Simulation summary

We ran DD-RSH-CAM on a Mg_{Si} center in hafnon (HfSiO4) and found that its nearest-neighbour distance d_NN of Mg (neighbour: O), charge -2 is 1.84 Å and its displacement of Mg from the lattice site in charge state -2 is 0.00 Å.